Simulation summary

LDA gives Hf2Sn2S7Se [P3m1] an average electron effective mass of 0.49 m_0.